Calculated properties

r²SCAN+rVV10 with HSE06 band edges predicts that Fm-3m TaC(100) on Pmn21 Cu3PSe4(010) (remark: this method failed a lab check: a barrier's change between two metals on one substrate) has a Schottky barrier to the conduction band of 0.55 eV and a Schottky barrier to the valence band of 0.52 eV. r²SCAN with HSE06 band edges gives a molybdenum monoboride/Cd2SeTe(110) Schottky contact (remark: this method failed its lab check) a Schottky barrier to the conduction band of 0.20 eV and a Schottky barrier to the valence band of 0.90 eV. r²SCAN with HSE06 band edges gives a ScCu/4H-SiC(0001) Schottky contact (remark: this method failed its lab check) a Schottky barrier to the conduction band of 1.24 eV and a Schottky barrier to the valence band of 1.89 eV. r²SCAN+rVV10 with HSE06 band edges gives the B2 PrMg(110)/zircon-type hafnium silicate (101) interface (remark: this method failed a lab check: a barrier's change between two metals on one substrate; 4f levels left out) a Schottky barrier to the conduction band of 2.50 eV and a Schottky barrier to the valence band of 4.79 eV. r²SCAN with HSE06 band edges gives a tantalum/zinc oxide (0001) Schottky contact (remark: this method failed its lab check) a Schottky barrier to the conduction band of -0.61 eV and a Schottky barrier to the valence band of 3.11 eV. Measurements on Ta on ZnO find a Schottky barrier for electrons of 0.3 eV (300 K, n-type, highest reported value). r²SCAN with HSE06 band edges gives a tungsten disilicide/4H-SiC(0001) Schottky contact (remark: this method failed its lab check) a Schottky barrier to the conduction band of 1.90 eV and a Schottky barrier to the valence band of 1.24 eV. r²SCAN+rVV10 with HSE06 band edges predicts that the cubic thorium mononitride (100)/cubic barium fluoride (111) interface (remark: this method failed a lab check: a barrier's change between two metals on one substrate) has a Schottky barrier to the conduction band of 1.20 eV and a Schottky barrier to the valence band of 7.64 eV. r²SCAN with hybrid band edges predicts that amorphous Si0.7Sr0.3O1.7 on GaN (remark: a learned potential made the glass; this method failed a lab check: barrier for electrons) has a conduction band offset (CBO, the insulator minus the semiconductor) of 3.135 eV. r²SCAN with HSE06 band edges gives a PtCoO2/SiGe(100) Schottky contact (remark: this method failed its lab check) a Schottky barrier to the conduction band of 0.89 eV and a Schottky barrier to the valence band of 0.14 eV. r²SCAN with HSE06 band edges predicts that a PtSn/6H-SiC(0001) Schottky contact (remark: this method failed its lab check) has a Schottky barrier to the conduction band of 1.51 eV and a Schottky barrier to the valence band of 1.40 eV. r²SCAN+rVV10 with HSE06 band edges gives monolayer antimonene on a molybdenum disilicide (110) electrode (remark: this method failed a lab check: a barrier's change between two contacts, against spectra) a Schottky barrier to the conduction band of 0.601 eV and a Schottky barrier to the valence band of 0.868 eV. HSE gives S substituting for N at the Pt(311)/GaN(10-10) interface (at a coverage of 2.02 × 10¹⁴ atoms cm⁻²) (remark: a lone dopant may differ; an idealized interface; the same calculation in r2SCAN failed its lab check on Si and Ge) a ΦBn of 1.35 eV and a SBH for holes of 1.84 eV. r²SCAN+rVV10 with HSE06 band edges gives the cubic scandium monosulfide (100)/orthorhombic barium titanate (100) interface (remark: this method failed a lab check: a barrier's change between two metals on one substrate) a Schottky barrier to the conduction band of 0.26 eV and a Schottky barrier to the valence band of 3.26 eV. r²SCAN with HSE06 band edges gives a VPt3/gallium nitride (0001) Schottky contact (remark: this method failed its lab check) a Schottky barrier to the conduction band of 1.37 eV and a Schottky barrier to the valence band of 1.78 eV. r²SCAN+rVV10 with HSE06 band edges gives the Cu3Au(111)–calcite-structured calcium carbonate (10−14) interface a Schottky barrier to the conduction band of 3.78 eV. r²SCAN+rVV10 with HSE06 band edges predicts that the tetragonal CoPt(100)/orthorhombic scandium(III) sulfide (001) interface (remark: this method failed a lab check: a barrier's change between two metals on one substrate) has a Schottky barrier to the conduction band of 0.48 eV and a Schottky barrier to the valence band of 1.45 eV. r²SCAN with HSE06 band edges gives a TaPd3/cadmium sulfide (10-10) Schottky contact (remark: this method failed its lab check) a Schottky barrier to the conduction band of 0.22 eV and a Schottky barrier to the valence band of 1.95 eV. r²SCAN with hybrid band edges predicts that Ta0.8Zr0.2O2.4 deposited on 4H-SiC (remark: a learned potential made the glass; this method failed a lab check: barrier for electrons) has a conduction band offset (CBO, the insulator minus the semiconductor) of 0.389 eV. r²SCAN+rVV10 with HSE06 band edges predicts that the marcasite-type nickel diantimonide (110)/monoclinic yttrium disilicate (010) interface (remark: this method failed a lab check: a barrier's change between two metals on one substrate) has a Schottky barrier to the conduction band of 3.11 eV and a Schottky barrier to the valence band of 3.50 eV. r²SCAN+rVV10 with HSE06 band edges gives P6/mmm ScB2(11-20) on Pmc21 AlGaN2(100) [wurtzite (11-20)] (remark: this method failed a lab check: a barrier's change between two metals on one substrate) a Schottky barrier to the conduction band of 1.25 eV and a Schottky barrier to the valence band of 3.14 eV. r²SCAN+rVV10 with HSE06 band edges predicts that the orthorhombic copper germanium telluride (010)/orthorhombic ruthenium diphosphide (101) interface (remark: this method failed a lab check: a barrier's change between two metals on one substrate) has a Schottky barrier to the conduction band of 0.62 eV and a Schottky barrier to the valence band of 0.42 eV. r²SCAN+rVV10 with HSE06 band edges predicts that the cubic iridium(111)/rhombohedral aluminum fluoride (0001) interface (remark: this method failed a lab check: a barrier's change between two metals on one substrate) has a Schottky barrier to the conduction band of 3.98 eV and a Schottky barrier to the valence band of 6.77 eV. r²SCAN+rVV10 with HSE06 band edges gives the ruthenium(0001)–BaO-ended cubic perovskite-structured barium stannate (001) interface a Schottky barrier to the conduction band of -0.28 eV. r²SCAN+rVV10 with HSE06 band edges predicts that monolayer HfS2 on Ti(11-20) (remark: the sheet didn't stay whole; this method failed a lab check: a barrier's change between two contacts, against spectra) has a Schottky barrier to the conduction band of 0.645 eV and a Schottky barrier to the valence band of 1.408 eV. r²SCAN+rVV10 with HSE06 band edges gives the molybdenum(110)–rock salt-structured sodium fluoride (110) interface a Schottky barrier to the conduction band of 2.44 eV. r²SCAN+rVV10 with HSE06 band edges predicts that the fcc lead(110)/tetragonal InGaAs2(100) [zincblende (110)] interface (remark: this method failed a lab check: a barrier's change between two metals on one substrate) has a Schottky barrier to the conduction band of 0.24 eV and a Schottky barrier to the valence band of 0.32 eV. r²SCAN+rVV10 with HSE06 band edges predicts that the tetragonal Ti3Ge(100)/orthorhombic indium(I) bromide (010) interface (remark: this method failed a lab check: a barrier's change between two metals on one substrate) has a Schottky barrier to the conduction band of 0.74 eV and a Schottky barrier to the valence band of 0.57 eV. r²SCAN with HSE06 band edges gives a tantalum carbide/boron arsenide (001) Schottky contact (remark: this method failed a lab check: a barrier's change between two contacts on one III–V crystal; this method failed a lab check: a barrier's change between two nitrides or other such compounds on Si or Ge) a Schottky barrier to the conduction band of 1.20 eV and a Schottky barrier to the valence band of 0.56 eV. r²SCAN+rVV10 with HSE06 band edges predicts that the hexagonal tungsten diboride (0001)/cubic silicon(111) interface (remark: this method failed a lab check: a barrier's change between two metals on one substrate) has a Schottky barrier to the conduction band of 0.23 eV and a Schottky barrier to the valence band of 0.88 eV. r²SCAN+rVV10 with HSE06 band edges predicts that the monoclinic niobium diantimonide (001)/cubic strontium titanate (100) interface (remark: this method failed a lab check: a barrier's change between two metals on one substrate) has a Schottky barrier to the conduction band of 0.18 eV and a Schottky barrier to the valence band of 3.15 eV. r²SCAN+rVV10 with HSE06 band edges gives the C15 MgCu2(111)/trigonal CaMg2As2(0001) interface (remark: this method failed a lab check: a barrier's change between two metals on one substrate) a Schottky barrier to the conduction band of 0.75 eV and a Schottky barrier to the valence band of 1.10 eV. HSE predicts that interfacial Zr_Ti in the C49-TiSi2(021)/Si(110) contact (at a coverage of 1.19 × 10¹⁴ atoms cm⁻²) (remark: an idealized interface; the same calculation in r2SCAN failed its lab check) has a ΦBn of 0.52 eV and a SBH for holes of 0.63 eV.